First-principles data

With PBEsol+D3(BJ), we obtain for anti-ReO3-type Na3N a density of states within about 0.4 eV of the Fermi level of 0.654 states/eV per atom.
Calculations on a neutral N interstitial in Mg2RhIn3 (Pmma) (24-atom cell, from the pure elements) with r2SCAN+D3(BJ)-ATM yield a defect formation energy of 1.3 eV.
With MACE-MPA-0 (machine-learned potential), we obtain for a (010)-oriented La6CO5 surface (C2/m) (5.5 Å thick film) a surface energy of 1.0 J/m².
With r²SCAN, we obtain for the v(Te)^{0} defect (site 2 of 5) in Hg6SeTe5 (Pm) (24-atom simulation cell, with respect to the elemental phases) a defect formation energy of 1.4 eV.
With GGA-PBEsol, we obtain for the H(i)^{0} defect in CoRhZr4 (I422) (24-atom host supercell) a density of states within about 0.4 eV of the Fermi level of 1.168 states/eV per atom.
Calculations on the v(Fe)^{0} defect in FeMnLaSi2 (I-4m2) (25-atom host supercell) with r²SCAN yield a mean outward shift of the defect site's first shell of neighbours of 0.083 Å and a largest shift of a host atom of 0.152 Å.
Calculations on a (110)-oriented ordered InP0.5Sb0.5 surface (Amm2) (6.4 Å thick film) with GGA-PBEsol yield a work function of 4.3 eV.
Calculations on the Ti(Mo) defect in wolframite-type MoNiO4 (1 out of 8) with r²SCAN (remark: not the ground state) yield a lattice constant a of 4.529 Å, a lattice constant b of 5.600 Å, a lattice constant c of 4.874 Å, a mean distance from the doped site to its 6 nearest neighbours of 1.995 Å and a change in volume per atom of -1.781 %.
With PET-OMat-S (machine-learned potential), we obtain for the In(W) defect in D019 Ir3W (P6_3/mmc) (1 out of 6) a substitution energy of 1.3 eV.
With MEAM (force field), we obtain for a (100)-oriented CoV7 surface (I4/mmm) (8.2 Å thick film) a surface energy of 2.5 J/m².
Calculations on the Ag(Ta) defect in A15 AuTa3 (1 out of 24) with r²SCAN yield a substitution energy of 0.9 eV.
Calculations on the Ti(Zr)^{0} defect (site 3 of 3) in ordered Zr0.625Ti0.375N (P2/m) (32-atom host supercell) with BEEF-vdW yield a density of states within about 0.4 eV of the Fermi level of 0.410 states/eV per atom.